{"compound": "Sc3CuGa3", "space_group": "C2/m", "method": "r²SCAN", "elastic stiffness constant C11 [GPa]": 169, "elastic stiffness constant C12 [GPa]": 56.2, "elastic stiffness constant C13 [GPa]": 52.3, "elastic stiffness constant C22 [GPa]": 156, "elastic stiffness constant C23 [GPa]": 63.1, "elastic stiffness constant C33 [GPa]": 152}
{"compound": "scandium tin selenide Sc5Sn3Se", "space_group": "P63/mcm", "method": "r²SCAN", "elastic stiffness constant C11 [GPa]": 177, "elastic stiffness constant C12 [GPa]": 47.3, "elastic stiffness constant C13 [GPa]": 36.8, "elastic stiffness constant C33 [GPa]": 128, "elastic stiffness constant C44 [GPa]": 49.9}
{"compound": "Co-Ni-Pd compound Co2Ni4Pd3", "space_group": "C2/m", "method": "r²SCAN", "elastic stiffness constant C44 [GPa]": 124, "elastic stiffness constant C55 [GPa]": 101, "elastic stiffness constant C66 [GPa]": 114, "elastic stiffness constant C15 [GPa]": -13.4, "elastic stiffness constant C25 [GPa]": 1.3, "elastic stiffness constant C35 [GPa]": -1.6}
{"compound": "Pd-Al compound Pd4Al3", "space_group": "R-3", "method": "r²SCAN", "remark": "elastically unstable", "elastic stiffness constant C15 [GPa]": 38.2}
{"compound": "Pd-Au compound Pd4Au3", "space_group": "Immm", "method": "r²SCAN", "elastic stiffness constant C11 [GPa]": 237, "elastic stiffness constant C12 [GPa]": 161, "elastic stiffness constant C13 [GPa]": 121, "elastic stiffness constant C22 [GPa]": 190, "elastic stiffness constant C23 [GPa]": 168, "elastic stiffness constant C33 [GPa]": 218}
{"compound": "ZnTeO4", "space_group": "P2/c", "method": "r²SCAN", "elastic stiffness constant C44 [GPa]": 77.7, "elastic stiffness constant C55 [GPa]": 59.5, "elastic stiffness constant C66 [GPa]": 68.8, "elastic stiffness constant C15 [GPa]": 31.3, "elastic stiffness constant C25 [GPa]": 24.4, "elastic stiffness constant C35 [GPa]": 28.6}
{"compound": "La-Ni-Ga compound La2Ni4Ga5", "space_group": "Fmmm", "method": "r²SCAN", "elastic stiffness constant C11 [GPa]": 168, "elastic stiffness constant C12 [GPa]": 70.8, "elastic stiffness constant C13 [GPa]": 87.0, "elastic stiffness constant C22 [GPa]": 142, "elastic stiffness constant C23 [GPa]": 83.1, "elastic stiffness constant C33 [GPa]": 168}
{"compound": "Au-Ga-Sn compound Au6GaSn", "space_group": "R-3", "method": "r²SCAN", "elastic stiffness constant C11 [GPa]": 156, "elastic stiffness constant C12 [GPa]": 113, "elastic stiffness constant C13 [GPa]": 85.7, "elastic stiffness constant C33 [GPa]": 111, "elastic stiffness constant C44 [GPa]": 13.0, "elastic stiffness constant C14 [GPa]": 0.8}